formula  symmetry  system  functional  remark  result
LaScTaNbO₈  P1  2 + 2 superlattice  DFT-PBEsol  -  density 6.625 g/cm³; mean distance to the nearest neighbour 1.955 Å; lattice constant a 6.567 Å; lattice constant b 6.567 Å; lattice constant c 7.350 Å; mean distance from Nb to its 4 nearest neighbours 1.876 Å
TiSe2  -  sheet, two layers, parallel, Se over Se  r2SCAN+D3(BJ)  -  density of states within about 0.2 eV of the Fermi level 0.248 states/eV per atom; binding energy of the two layers 0.266 J/m²
zirconium(IV) sulfide  -  isolated sheet  PBE+D3(BJ)  -  ionization potential 6.40 eV
InGaO₃  R3c  -  PW91  doubtful: it includes the strain energy of another functional's geometry  formation energy -1.69 eV/atom
HfTiN  Cmmm  1 + 1 superlattice  DFT-PBE  -  formation energy -1.28 eV/atom
FeCoPdNi  Pmmm  -  DFT-PBEsol  -  density of states within about 0.4 eV of the Fermi level 0.809 states/eV per atom; spin polarisation near the Fermi level -56.45 %; largest spin moment on one atom 2.850 μB
indium monosulfide  -  isolated sheet  r2SCAN+rVV10  -  electron affinity 4.36 eV
TiPtSiGe  P2₁  2 + 2 superlattice  WC  doubtful: it includes the strain energy of another functional's geometry  formation energy -0.59 eV/atom
GeBi₂SeTe₃  -  isolated sheet, two layers, parallel, Se over Te  DFT-PBEsol  doubtful: it includes the strain energy of another functional's geometry  binding energy of the two layers 0.104 J/m²
PbSiGe₂  P3m1  -  PET-OMAD-S (machine-learned potential)  -  bulk modulus 53 GPa
InGaSe₂  -  isolated sheet, two layers, turned 180°, Se over Se  PBE+D3  doubtful: it includes the strain energy of another functional's geometry  binding energy of the two layers 0.183 J/m²
Cd₃ZnS₂Se₂  Pm  -  mBJ  -  hole mass (harmonic mean over directions) 0.519 m_e